{"compound": "wurtzite GaN", "space_group": "P63mc", "system": "K on Ga's site, charge 0, spin 1, about Cs symmetry, nucleus: Ga with 4 N at 1.92 to 1.94 Å, 1.94 Å from the atom with the most spin, mean of 2 alike", "method": "PBEsol on HSE06 geometries", "⁶⁹Ga quadrupole coupling constant [MHz]": 11.5, "Voronoi spin population of the atom [electrons]": -0.003}